DFT results

| Compound | Symmetry | System | Theory | DOS within ~0.4 eV of E_F [states/eV per atom] |
|---|---|---|---|---|
| intermetallic Sr₂Cu | Pnma | - | DFT (r2SCAN) | 0.819 |
| AlB2-type NbB₂ | P6/mmm | gallium replacing niobium (GaNb), 4.17% Ga substitution | DFT (PBEsol) | 0.334 |